Task: estimate the HSE12 result for the (112̄0) surface plane of Zr₃NbC₂N₂ (R3̄m, rhombohedral) (4.8 Å slab).
Answer: vacuum work function 2.97 eV

Q: What does WC give for the (100) surface of Nb6NiCu (I4/mmm) (11.6 Å film)?
A: The vacuum work function is 4.02 eV.

Q: What does HSE06+D3(BJ) give for a sheet of PdV2Te6 (C2/m) (2 layers)?
A: The vacuum work function is 5.03 eV.

Task: estimate the DFT-HSE06 result for the (001) surface plane of Se (Cmcm, orthorhombic) (11.3 Å slab).
Answer: vacuum work function 4.83 eV
Experimentally, Se (grey, P3121) has a work function of 5.9 eV.